Calculated properties

Crystal	Space group	Method	Stiffness coefficient c46 [GPa]
OsO2F3	Pc	r2SCAN+rVV10	3.4